Simulation summary

When Be₃N₃V (space group #187) is calculated with PBE, the V/N is 7.3 Å3/atom.